When orthorhombic yttrium rhodium carbide YRhC2 (Amm2) is calculated with DFT (r2SCAN), the states at the Fermi level is 0.18 per eV per atom. When triclinic C14H12N2O4SZn (P-1) is calculated with r2SCAN+rVV10, the electrons per atom (filled shells, N 2p) is 3.7, the band centre from the valence band top (filled shells, N 2p) is -4.65 eV, the electrons per atom (filled shells, H 1s) is 0.7, the band centre from the valence band top (filled shells, H 1s) is -5.13 eV, the electrons per atom (filled shells, Zn 3d) is 9.9 and the band centre from the valence band top (filled shells, Zn 3d) is -4.73 eV. When the Mössbauer hyperfine parameters of 155Gd in hexagonal intermetallic GdZrAu2Ga2 (P-6m2) is calculated with DFT (r2SCAN), the isomer shift against a source in SmPd3 (Gd) is 0.50 mm/s, the quadrupole coupling (Gd) is -4.81 mm/s, the field gradient Vzz (Gd) is -10.9 ×10²¹ V/m² and the field gradient's asymmetry (Gd) is 0.00. When monoclinic intermetallic FeNi (C2/m) is calculated with DFT (r2SCAN), the states at the Fermi level per eV per atom of its element (Fe 3d) is 0.65 and the states at the Fermi level per eV per atom of its element (Ni 3d) is 0.58. When orthorhombic sodium gallium hydride NaGaH4 (Cmcm) is calculated with r2SCAN shifted to the HSE06 gap, the refractive index at long wavelengths is 1.67, the electronic permittivity is 2.78, the refractive index at 589 nm is 1.70, the birefringence at long wavelengths is 0.038, the birefringence at 589 nm is 0.042 and the Abbe number is 29. When Mg5AgGa4 (P4/mmm) is calculated with DFT (r2SCAN), the resistivity times mean free path along worst axis is 10.7 ×10⁻¹⁶ Ω m². When RbI3 (Pnma) is calculated with r2SCAN+rVV10, the shear modulus is 5.5 GPa, the Young's modulus is 14.2 GPa, the Poisson ratio is 0.30, the density is 4.52 g/cm³, the hydrostatic bulk modulus is 11.7 GPa and the universal anisotropy index is 0.63. We ran r2SCAN+rVV10 on rhombohedral manganese titanium telluride MnTi4Te8 (R-3m) and found that its site moments (Mn) is 4.37 μB. We ran r2SCAN+rVV10 on triclinic C26H27NO4 (P1) and found that its electron density of states mass is 7.1 m_e, its effective density of conduction states at 300 K is 4.8e+20 per cm³, its distance to the next conduction band is 0.02 eV, its hole mass is 43 m_e, its hole density of states mass is 14 m_e and its effective density of valence states at 300 K is 1.3e+21 per cm³. When hexagonal titanium bismuth arsenide Ti6Bi2As (P-62m) is calculated with DFT (r2SCAN), the states at Fermi level with spin-orbit coupling is 0.85 per eV per atom. We ran DFT (r2SCAN) on tetragonal intermetallic TaZnGaAl (I-4m2) and found that its computed band gap with spin-orbit coupling is 0.00 eV. When monoclinic intermetallic Mn5Ir (C2/m) is calculated with DFT (r2SCAN), the shear modulus is 65.2 GPa, the Young's modulus is 162 GPa, the Poisson ratio is 0.24, the density is 9.11 g/cm³, the hydrostatic bulk modulus is 104 GPa and the universal anisotropy index is 2.1.